Simulation summary

Cl-covered Ag(111) at a coverage of 20.8 Cl atoms/nm², starting from the clean surface, 0.86 nm² cell
functional: r2SCAN+rVV10
remark: a rebuilt layer, which a real surface needn't reach
broken back-bond count per simulation cell: 77

cubic diamond (carbon), Cu at a substitutional site, charge -2, spin 1/2, about Cs symmetry, nucleus: C with 4 C at 1.52 to 1.55 Å, 3.88 Å from the atom with the most spin
functional: r2SCAN on HSE06 geometries
spin density integrated over the atom's Voronoi cell: 0.008 electrons

individual H atom on the (111) surface of Ir
functional: DFT-PBEsol
remark: not checked against measurements
adatom adsorption energy, E_ads = E(slab+atom) − E(slab) − E(atom): -2.875 eV

F-atom loss on electron ionization of gaseous CF3OCF=CF2 (products: CF3OCCF2⁺ + F + 2 e⁻), parent molecule: perfluoro(methyl vinyl ether)
functional: PBE0-D3(BJ)//ωB97X-D3(BJ)
thermochemical threshold at 0 K: 14.09 eV

O2* → 2 O* on C2H5-precovered Ru(10-15) (5.9 C2H5/nm²), 1.35 nm² cell
functional: r2SCAN+rVV10//rev-vdW-DF2
remark: the same calculation in rev-vdW-DF2 missed its lab check on clean surfaces' barriers; the layer has a lower arrangement that the search missed; the layer rearranges into a higher form than its reference, and a lower one may exist; the search may have missed a lower arrangement of the layer
change in transition-state energy from the clean surface, with both energies relative to the gas: 0.80 eV

clean silicon (001) surface with a 2×1 reconstruction, reaction SiH2Cl2(g) → SiHCl2* + H* (dissociative adsorption; SiHCl2 goes to the P atom and H to the Si atom) at the two atoms of one dimer (bare Si and bare P), 2.36 nm² cell
functional: RPBE//r2SCAN+rVV10
remark: r2SCAN+rVV10 missed its lab check on barriers; a lower path may exist
forward reaction barrier from the adsorbed state: 0.46 eV
E_TS relative to separated reactants: 0.67 eV
ΔE‡_rev: 1.40 eV
overall reaction barrier, maximum energy rise from any state to a subsequent state: 0.67 eV

AlClF2(a) → AlF2(a) + Cl(a) on RhAl(110)-Al/Rh
functional: harmonic transition-state theory on optB88-vdW//rev-vdW-DF2
remark: the same calculation in rev-vdW-DF2 missed its lab check on barriers
log10(k_f/s⁻¹) at 200 °C: 10.3
log10(k_f/s⁻¹) at 300 °C: 10.7
log10(k_f/s⁻¹) at 400 °C: 10.9
log10 of the reverse reaction rate per site in s⁻¹ at unit coverages and 300 °C: 9.9
log10 of the reactive sticking coefficient at 300 °C: 0.0

a-In–Ga–Zn–O with cation ratio In:Ga:Zn = 1:4:1, O atom (of a hydroxyl; neighbours Ga at 1.85 Å (which has 4 O), In at 2.22 Å (6 O); H at 0.969 Å; 0.97 Å from the defect) at interstitial H (charge +1; as a hydroxyl; nearest metals Ga at 2.5 Å, In at 2.7 Å, Ga at 2.8 Å, In at 3.1 Å and Ga at 3.2 Å)
functional: HSE06 ΔSCF on r2SCAN geometries
remark: a learned potential made the glass; without the cell's charged background, about 0.2 eV higher per unit of positive charge
O 1s core-level binding energy shift relative to the O average in the defect-free film: 1.63 eV

gas-phase dissociative ionization e⁻ + Cu(hfac) → Cu⁺ + hfac + 2 e⁻, hfac: hexafluoroacetylacetonato
functional: PBE0-D3(BJ)//ωB97X-D3(BJ)
remark: not checked against measurements
thermochemical threshold at 0 K: 11.60 eV

Sn-substituted ZrO2 with the tetragonal P42/nmc structure and an Sn cation fraction of 12.5%, stress-free, one quasi-random Zr28Sn4O64 cell
functional: DFT (LDA)
remark: not checked against measurements
smallest pseudocubic lattice constant: 5.036 Å
intermediate pseudo-cubic cell parameter: 5.039 Å
largest pseudocubic lattice parameter: 5.151 Å

bare TiN(100) slab, reaction MoF6 → MoF5* + F* at a full inhibitor layer of acetic acid (bound by AcOH → C2H3O2* + ½ H2; 5.6 per nm²), 1.78 nm² cell, gas at 10 Pa
functional: transition-state theory on r2SCAN+rVV10
remark: not checked against measurements; each molecule is taken to wait as the bound ion; from a constrained structure, not a true saddle; other bonds change too; the inhibitors move aside, over an unknown barrier; the top may be a constrained point on the way into the layer; with estimated vibrations
log10 of the reverse rate constant in s⁻¹ at 400 °C: 4.0

wurtzite Al0.67Sc0.33N with Ga on 50% of the cation sites, stress-free, one quasi-random Ga24Sc16Al8N48 cell
functional: DFT-PBEsol
longitudinal acoustic velocity along c (open circuit): 7.25 km/s